Calculations on silica (SiO2) [Fdd2] with r2SCAN yield an optical permittivity ε_opt of 2.32, a frequency of the lowest Γ-point optical mode of 63 cm^-1 and a highest Γ-point phonon frequency including LO–TO splitting of 1279 cm^-1. In experiments on SiO2 (amorphous), the electronic permittivity is 2.25. With B3LYP, we obtain for Al3Li5B2Te10 [I-4] an optical permittivity ε_opt of 5.85, a frequency of the lowest Γ-point optical mode of 46 cm^-1 and a highest Γ-point phonon frequency including LO–TO splitting of 498 cm^-1. Calculations on Zn2Ge2AsP3 [C2] with r2SCANh yield an optical permittivity ε_opt of 10.24, a frequency of the lowest Γ-point optical mode of 94 cm^-1 and a highest Γ-point phonon frequency including LO–TO splitting of 403 cm^-1. With r2SCAN, we obtain for Ti2La2O5S2 [I4/mmm] an optical permittivity ε_opt of 6.23, a frequency of the lowest Γ-point optical mode of -90 cm^-1 and a highest Γ-point phonon frequency including LO–TO splitting of 1025 cm^-1. With r2SCAN, we obtain for LiCaBr5 [Pnma] an optical permittivity ε_opt of 4.11, a frequency of the lowest Γ-point optical mode of 26 cm^-1 and a highest Γ-point phonon frequency including LO–TO splitting of 332 cm^-1. With r2SCANh, we obtain for CaTi2O5 [Pbam] an optical permittivity ε_opt of 4.58, a frequency of the lowest Γ-point optical mode of 98 cm^-1 and a highest Γ-point phonon frequency including LO–TO splitting of 862 cm^-1. With r2SCAN, we obtain for sodium lutetium fluoride (NaLuF4) [P4/nbm] an optical permittivity ε_opt of 2.19, a frequency of the lowest Γ-point optical mode of 80 cm^-1 and a highest Γ-point phonon frequency including LO–TO splitting of 479 cm^-1. With r2SCAN, we obtain for TaO5As [C2] an optical permittivity ε_opt of 4.14, a frequency of the lowest Γ-point optical mode of 130 cm^-1, a highest Γ-point phonon frequency including LO–TO splitting of 1003 cm^-1 and a mean polar phonon frequency of 202 cm^-1. Calculations on B-gadolinia with HSE06, on the structure from r2SCAN yield an optical permittivity ε_opt of 4.05. In the lab, Gd2O3 (phase not stated) shows an electronic permittivity of 4.4 (from n squared). With HSE06, on the structure from r2SCAN+U, we obtain for NaCa2GdFe4Ti8O24 [Pmm2] an optical permittivity ε_opt of 5.44. With r2SCAN, we obtain for Ca2BeSiF2 [P63/mmc] an optical permittivity ε_opt of 6.58, a frequency of the lowest Γ-point optical mode of 86 cm^-1, a highest Γ-point phonon frequency including LO–TO splitting of 598 cm^-1, a lowest IR-active phonon frequency of 227 cm^-1 and a static birefringence Δn(0) of 0.39. With r2SCANh, we obtain for BaSr7Ti8O24 [Pm-3m] an optical permittivity ε_opt of 5.28, a frequency of the lowest Γ-point optical mode of -107 cm^-1 and a highest Γ-point phonon frequency including LO–TO splitting of 848 cm^-1.